Calculated properties

When PdNi$_3$ (space group No. 139) (spin polarization neglected) is calculated with OFR2 (remark: doubtful: it includes the strain energy of another functional's geometry), the energy relative to the ferromagnetic start is 81.16 meV per Ni atom.